Within HSE06, the (100) surface of Ge2Si2C (Imm2) (7.1 Å film) (remark: doubtful: the cells may differ in a second way, such as a distortion that only some of them made, so their differences needn't come from the stated change) is found to have a density of states within about 0.2 eV of the Fermi energy of 0.192 states/eV per atom.